Simulation summary

Compound	Space group	Case	Functional	Remark	Result
unsupported (100) thin film of fluorite-structured CeO$_{2}$ (Fm-3m) with 6 cation layers	-	with 1 × (O replaced by 2 F) on each face per 29 Å² cell	one-shot HSE06 on r2SCAN+rVV10 orbitals and geometries	not checked against measurements; one-shot gaps come out too wide in this compound; the k-mesh can miss a band edge	electron affinity (mean of both faces) 4.05 eV; calculated band gap (counting any surface states) 4.44 eV
inward diffusion of H at the Si-terminated Mo3Si(110) surface	-	the most weakly bound atom of an adsorbed layer of 10.3 H atoms/nm² (7 per cell), with the others left on the surface, from its most stable site up to 2.15 Å deep to that 2.15 to 4.3 Å deep, no tunneling	rev-vdW-DF2 + harmonic transition-state theory	not checked against measurements	log10 of the rate constant in s⁻¹ (200 °C) 4.8; log10 of the rate constant in s⁻¹ (300 °C) 6.3; log10 of the rate constant in s⁻¹ (400 °C) 7.3
MoC	P$\bar{6}$m2, No. 187	vacancy-assisted iridium migration, on C's site, paired with a vacancy of C, rich limits set by the pure elements or spontaneous vacancies, ignoring other compounds	PBEsol on r2SCAN geometries	the same calculation in r2SCAN missed its lab check; may not be converged with the cell's size; an upper bound; diffusion in real samples may be far faster	activation energy of diffusion with equilibrium vacancies (Mo-rich) 3.59 eV; activation energy of diffusion with equilibrium vacancies (C-rich) 4.04 eV
β-Si$_{3}$N$_{4}$	-	carbon atom occupying a silicon lattice site complexed with a hafnium atom occupying a silicon lattice site, charge -1, spin 1/2, about Cs symmetry, nucleus: Si with 4 N at 1.73 to 1.74 Å, 2.65 Å from the atom with the most spin, mean of 2 alike	HSE06 hybrid DFT	the isotropic part lacks core polarization	isotropic ²⁹Si hyperfine coupling a -28.7 MHz; axial ²⁹Si hyperfine coupling b (A∥ = a + 2b) -1.91 MHz